tetragonal Mn4Nb3Hf (P4/mmm) by r²SCAN => 400–700 nm absorption cross section per volume of a sphere in water in the small-particle limit 7.0 μm²/μm³, 700–1350 nm absorption cross section per volume of a sphere in water in the small-particle limit 2.9 μm²/μm³
monoclinic Pd6La2As (C2/m) by r²SCAN => 4s orbital population per As atom (occupied states) 1.5, As 4s-band center vs. E_F (occupied states) -11.88 eV, 4p orbital population per As atom (occupied states) 3.5, As 4p-band center vs. E_F (occupied states) -4.11 eV
SrB4S7 (Pmn21) by r²SCAN => bulk modulus 71 GPa
tetragonal La5AsS4 (I4/mmm) by r2SCAN+rVV10 => elastic modulus c11 140 GPa, elastic modulus c12 85.0 GPa, elastic modulus c13 24.9 GPa, elastic modulus c33 202 GPa, elastic modulus c44 26.4 GPa, elastic modulus c66 89.4 GPa
rhombohedral Pa3CeCs3Se8 (R-3m) by r2SCAN+rVV10 => EFG V_zz (Cs) -11.4 ×10²¹ V/m², EFG asymmetry parameter η at the Cs site 0.57, unsigned quadrupole coupling constant (QCC) of Cs 0.945 MHz, highest Cs NQR frequency 0.196 MHz
monoclinic Ba3As4O (P21/c) by r2SCAN+rVV10 => E_f -1.46 eV per atom
tetragonal FeScGe (P4/nmm) by r²SCAN => calculated VBM–CBM gap 0.00 eV
tetragonal GaPd12Sc3 (P4/mmm) by r²SCAN => 400–700 nm absorption cross section per volume of a sphere in water in the small-particle limit 9.7 μm²/μm³, 700–1350 nm absorption cross section per volume of a sphere in water in the small-particle limit 5.6 μm²/μm³
triclinic MnSb2F12 (P-1) by r2SCAN+U+rVV10 => mean Mn spin magnetic moment including the spin polarization it induces 5 Bohr magnetons
CaYCuTeSe2 (Cmcm) by r2SCAN+rVV10 => DOS-weighted average of E − E_VBM over occupied Te 5p states -2.84 eV, 4p orbital population per Se atom (occupied states) 4.9, DOS-weighted average of E − E_VBM over occupied Se 4p states -3.08 eV
triclinic C8H6CrO4 (P-1) by r2SCAN+rVV10 => 3d orbital population per Cr atom (occupied states) 5.3, DOS-weighted average of E − E_VBM over occupied Cr 3d states -1.73 eV, 1s orbital population per H atom (occupied states) 0.7, DOS-weighted average of E − E_VBM over occupied H 1s states -6.29 eV, 2p orbital population per C atom (occupied states) 2.6, DOS-weighted average of E − E_VBM over occupied C 2p states -5.39 eV
La5Zn2O2 (Ima2) by r2SCAN+rVV10 => elastic modulus c11 84.2 GPa, elastic modulus c12 49.4 GPa, elastic modulus c13 44.1 GPa, elastic modulus c22 85.5 GPa, elastic modulus c23 43.7 GPa, elastic modulus c33 86.9 GPa
hexagonal RaH2 (P63/mmc) by r2SCAN + SOC => r2SCAN band gap with spin-orbit coupling 2.45 eV
tetragonal PtIr2Zr (P4/mmm) by r²SCAN => elastic modulus c11 451 GPa, elastic modulus c12 177 GPa, elastic modulus c13 200 GPa, elastic modulus c33 431 GPa, elastic modulus c44 198 GPa, elastic modulus c66 192 GPa
monoclinic CaZn2(OH)6·2H2O (P21/c) by r²SCAN => electron density-of-states effective mass 0.47 m₀, 300 K effective density of conduction-band states N_C 8.2e+18 cm⁻³, energy distance from the lowest conduction band to the next 1.45 eV, hole effective mass m_h* 5.3 m₀, DOS effective mass m*_DOS (holes) 5.1 m₀, VB effective density of states at 300 K 2.9e+20 cm⁻³
orthorhombic Sn3InTi12 (Pmmm) by r²SCAN => N(E_F) with SOC 0.62 per eV per atom
Zr5Co2Rh (I4/mcm) by r²SCAN => CIELAB lightness L* 81, a* (CIELAB colour) 0.00, CIELAB b* (+ yellow, − blue) 3, CIELAB chroma 3
rhombohedral AlHf2N (R-3m) by r²SCAN => absorptive part of the interband relative permittivity at 0.5 eV 29, absorptive part of the interband relative permittivity at 0.75 eV 25, absorptive part of the interband relative permittivity at 1 eV 21, absorptive part of the interband relative permittivity at 1.25 eV 24, absorptive part of the interband relative permittivity at 1.5 eV 23, absorptive part of the interband relative permittivity at 2 eV 21
orthorhombic RhCo2Mo (Cmcm) by r²SCAN => average atomic basin volume of molybdenum from Bader analysis 12.9 Å^3, average atomic basin volume of cobalt from Bader analysis 10.9 Å^3, average atomic basin volume of rhodium from Bader analysis 15.3 Å^3
NaEuGeO4 (Pnma) by r²SCAN => elastic modulus c11 141 GPa, elastic modulus c12 68.5 GPa, elastic modulus c13 60.8 GPa, elastic modulus c22 140 GPa, elastic modulus c23 58.7 GPa, elastic modulus c33 140 GPa
CsNaZn2P2 (P-3m1) by r²SCAN => energy offset between the first and second valence bands 0.00 eV
Ba5Sb4 (Cmce) by r2SCAN+rVV10 => bulk-to-shear modulus ratio 1.99, longitudinal speed of sound 3.13 km/s, transverse sound velocity 1.72 km/s, average elastic wave velocity v_m 1.91 km/s, T_Debye 166 K, minimum lattice thermal conductivity 0.31 W/(m K)
rhombohedral Pd3Ca2As (R-3m) by r²SCAN => volume 18.8 Å^3/atom
rhombohedral LaRhB2O6 (R-3) by r²SCAN => average atomic basin volume of lanthanum from Bader analysis 18.5 Å^3, average atomic basin volume of rhodium from Bader analysis 11.8 Å^3, average atomic basin volume of boron from Bader analysis 1.6 Å^3, average atomic basin volume of oxygen from Bader analysis 13.3 Å^3
La2Pt6AlSi (Pmmn) by r²SCAN => EFG V_zz (La) -1.55 ×10²¹ V/m², EFG asymmetry parameter η at the La site 0.77, unsigned quadrupole coupling constant (QCC) of La 7.73 MHz, highest La NQR frequency 1.55 MHz, EFG V_zz (Al) -2.54 ×10²¹ V/m², EFG asymmetry parameter η at the Al site 0.02
monoclinic Au2Sr2Ba (P21/m) by r²SCAN => density of states at the Fermi energy 0.64 per eV per atom
triclinic CdGe2O5 (P-1) by r²SCAN => 4d orbital population per Cd atom (occupied states) 9.9, DOS-weighted average of E − E_VBM over occupied Cd 4d states -6.32 eV, 4s orbital population per Ge atom (occupied states) 0.6, DOS-weighted average of E − E_VBM over occupied Ge 4s states -7.81 eV, 4p orbital population per Ge atom (occupied states) 1.0, DOS-weighted average of E − E_VBM over occupied Ge 4p states -4.71 eV
RbMgPdCl6 (C2) by r2SCAN+rVV10 shifted to the HSE06 gap => n (λ = 589 nm, E at 26° to a) 1.87, RI at 589 nm (28° from the c axis) 1.90, refractive index along the b axis at 589 nm 1.94
PbAcInCl6 (P42nm) by r2SCAN+rVV10 => E_f -1.89 eV per atom
tetragonal UNa4S5 (I4/m) by r²SCAN => calculated smallest same-k valence-to-conduction gap with SOC 0.95 eV
Zr5Pb3O (P63/mcm) by r²SCAN => density of states at the Fermi energy 0.60 per eV per atom
tetragonal CrSr2F6 (P42/mnm) by HSE06 => largest magnitude of the magnetisation integrated over one Cr-centred atomic sphere 3.19 Bohr magnetons